Crystal	Space group	Case	Functional	Result
Y2Rh3Sn5	Cmc21	-	r2SCAN meta-GGA	density 8.53 g/cm³; energy above competing phases -18 meV/atom; cohesive energy 4.84 eV/atom; states at Fermi level 0.40 per eV per atom
Co₆Ca₆IBr₂	P-6m2	-	r2SCAN meta-GGA	density 4.27 g/cm³; energy above competing phases 36 meV/atom; cohesive energy 3.60 eV/atom; states at Fermi level 0.29 per eV per atom
Sn₂InI₅(001)	I4/mcm	-	r2SCAN+rVV10	adsorption energy of CO by the try's functional -0.149 eV; length of the adsorbed CO's bond 1.126 Å
Mo24InSi7	Im-3	dilute In solute	r2SCAN meta-GGA	heat of solution of the dopant 0.75 eV; heat of solution of the dopant at saturation 0.82 eV; change of volume by one atom of the dopant 7.7 Å³; binding energy of the dopant with a vacancy 0.20 eV
magnesium pyrovanadate (Mg₂V₂O₇)	P-1	-	DD-RSH-CAM	calculated band gap 6.12 eV
Ir₂Zr₂Ca(001)	I4/mmm	-	RPBE	adsorption energy of CO by RPBE -1.492 eV
SnK₂Te₃	P-1	-	derived from HSE06, and from the study of self-trapping (r2SCAN, with the carrier's self-interaction removed), with any spin-orbit correction	calculated band gap, with any spin-orbit shift, less the depth of the self-trapped hole's level 0.59 eV
CdCu₂SiTe₂S₂	C2	-	HSE06 hybrid DFT	energy of formation -0.45 eV/atom